{"formula": "Sr4AuGa", "sg": "P4/mmm", "case": "(110) surface, 10.9 Å film", "xc": "SOGGA", "density of states within about 0.2 eV of the Fermi level [states/eV per atom]": 0.963}
{"formula": "scheelite-type NdAsO4 (001) surface", "case": "5.7 Å thick film", "xc": "DFT (PBEsol)", "largest spin moment on one atom [μB]": 2.889}
{"formula": "tetragonal TiTa2NbC4", "sg": "P4mm", "case": "Zr dopant on a Ta site (Zr_Ta) (site 1 of 2), 1 out of 8", "xc": "DFT-LDA", "density of states within about 0.4 eV of the Fermi level [states/eV per atom]": 0.313}
{"formula": "Ti2Rh3", "case": "(001)-oriented slab, ~8 Å thick, outermost Rh replaced by Co", "xc": "DFT (PBEsol)", "net magnetic moment [μB/atom]": 0.2}
{"formula": "V2SnO6", "sg": "P-31m", "xc": "AM05", "density of states within about 0.4 eV of the Fermi level [states/eV per atom]": 0.490, "spin polarisation near the Fermi level [%]": 63.54, "largest spin moment on one atom [μB]": 0.808}
{"formula": "YZnRhGe2", "sg": "I-4m2", "case": "(100) surface, 6.0 Å film", "xc": "DFT (PBEsol)", "surface energy [J/m2]": 1.5}
{"formula": "Heusler-type Mn3Si", "case": "Fe dopant on a Si site (Fe_Si), 1 out of 8", "xc": "PBEsol+DMFT", "largest lasting moment of a d shell in the paramagnet [μB]": 2.449, "largest instantaneous moment of a d shell [μB]": 2.861}
{"formula": "tetragonal Zr2InGa2", "sg": "P4/mbm", "case": "Si dopant on a Ga site (Si_Ga), doped with 12.5% silicon", "xc": "r2SCAN meta-GGA", "density of states within about 0.4 eV of the Fermi level [states/eV per atom]": 0.521}
{"formula": "CoAsTe", "sg": "P213", "case": "(001) surface, 8.9 Å film", "xc": "DFT (PBEsol)", "electron affinity [eV]": 4.7}
{"formula": "cubic RuPdAs (110) surface", "sg": "F-43m", "case": "12.1 Å thick film", "xc": "HSE06 hybrid DFT", "calculated band gap [eV]": 0.0}
{"formula": "Pt3Cu16Au2Zn3", "sg": "P1", "case": "middle pair", "xc": "r2SCAN-L", "remark": "doubtful: it includes the strain energy of another functional's geometry", "interaction energy of the pair (negative for attraction) [eV]": -0.137}
{"formula": "monoclinic Sc6Bi2Se11S", "sg": "Pm", "xc": "DFT (PBEsol)", "volume [Å³/atom]": 23}